FeIn(BO₃)₂ [R3̄], start: r²SCAN by DFT (r2SCAN) => energy gap Eg of the r²SCAN calculation used as input to G₀W₀ 1.85 eV
La₂MgNbO₆ [P2₁/c], start: r²SCAN by DFT (r2SCAN) => energy gap Eg of the r²SCAN calculation used as input to G₀W₀ 0.63 eV